Computed values

* Al1 Nb1 O6 Sr2 [P4/mmm], under uniaxial strain of +2% in the [001] direction: r2SCAN calculated band gap 0.8 eV
* Ni2 Si2 Ti1 Zr1 [P-4m2]: r2SCAN elastic constant C13 98.92 GPa, elastic constant C33 286.5 GPa, elastic constant C44 93.66 GPa, Poisson's ratio (Hill average) 0.254, longitudinal speed of sound in a polycrystal 7.132 km/s, transverse speed of sound in a polycrystal 4.094 km/s
* Se1 Te4 Zn5 [Cm], uniaxial ε_[001] = +3%, ε_⊥ = 0: Stillinger-Weber (force field) energy relative to the unstrained cell 7.598 meV/atom, uniaxial stress, positive in tension 2.937 GPa
* Ca1 Ge2 Pd1 Ru1 [I-4m2]: PBEsol density of states within about 0.2 eV of the Fermi level 0.353 states/eV per atom